Calculated properties

Sr,Ta-codoped polar orthorhombic HfO₂ (Pca2₁) with 3.12% Sr and 6.25% Ta on the cation sites, stress-free, one quasi-random Hf29Ta2SrO64 cell
functional: r²SCAN+rVV10
mean Bader charge of Ta: 3.04 e
mean Bader charge of Hf: 2.73 e
mean Bader charge of Sr: 1.59 e
mean Bader charge of O: -1.36 e